When a two-dimensional (2D) nanosheet of 1T-TaS2 (4-layer-thick film) is calculated with optB88-vdW, the cleaving energy is 0.50 J/m².
We ran GGA-PBEsol on the (110) surface of Mn2IrAu (space group P4/mmm) (7.9 Å film) (remark: not the ground state) and found that its E_surf is 2.09 J/m².
We ran SevenNet-l3i5 (machine-learned potential) on Ca2TiRuO6 (space group P4/mmm) and found that its heat of formation is -2.38 eV/atom.
We ran r2SCAN+rVV10 on the (11-20) surface of NiAgAl2 (space group R-3m) (4.2 Å film) (remark: doubtful: it includes the strain energy of another functional's geometry) and found that its E_surf is 1.67 J/m².
We ran r²SCAN on a hexagonal LiCsS(11-20) slab (space group P63/mmc, hexagonal) (4.3-Å-thick slab) and found that its electron affinity (EA) is 1.02 eV.
When monoclinic NbTaTi2O8 (space group Pm, monoclinic) is calculated with r²SCAN (remark: doubtful), the N(E) within ~0.4 eV of EF is 0.447 states/eV per atom.
We ran RPBE on Ba3CdInSb4 (space group Cm) and found that its atomic volume is 37.6 Å3/atom.
We ran LAK on a neutral Ag-on-Ni antisite defect in tetragonal Al3Ag2Ni (space group P4/mmm, tetragonal) (relative to the pure elements, supercell of 24 atoms) (remark: doubtful: it includes the strain energy of another functional's geometry) and found that its E_form is 2.51 eV.